First-principles data

Q: What does r2SCAN+rVV10 give for MgBr2 (P-3m1, no. 164) (evaluated at temperature T = 300 K)?
A: The lattice thermal conductivity along the a axis is 6.2 W/m·K, the κL along b is 6.2 W/m·K and the lattice thermal conductivity along the c axis is 0.97 W/m·K.

Q: What does r2SCAN give for CaAs2O6 (P63/mcm) (at 300 K)?
A: The lattice thermal conductivity κL is 19 W/m·K, the isotopically pure lattice thermal conductivity is 19 W/m·K, the lattice thermal conductivity at a grain size of 100 nm is 11 W/m·K, the lattice component of thermal diffusivity is 7.6 mm²/s, the ρc_v is 2.47 MJ/(m³ K) and the heat-capacity-weighted anharmonic phonon linewidth as a percentage of frequency is 0.83.

Task: estimate the r2SCAN+rVV10 result for anti-CdCl2-type Y2C (evaluated at temperature T = 300 K).
Answer: lattice thermal conductivity κL 18 W/m·K, isotopically pure lattice thermal conductivity 18 W/m·K, lattice thermal conductivity at a grain size of 100 nm 10 W/m·K, lattice component of thermal diffusivity 11 mm²/s, ρc_v 1.60 MJ/(m³ K) and heat-capacity-weighted anharmonic phonon linewidth as a percentage of frequency 1.9

Task: estimate the r2SCAN result for GaRhS3 (Pnma) (at 300 K).
Answer: lattice thermal conductivity κL 22 W/m·K, isotopically pure lattice thermal conductivity 23 W/m·K, lattice thermal conductivity at a grain size of 100 nm 10 W/m·K, lattice component of thermal diffusivity 13 mm²/s, ρc_v 1.74 MJ/(m³ K) and heat-capacity-weighted anharmonic phonon linewidth as a percentage of frequency 0.51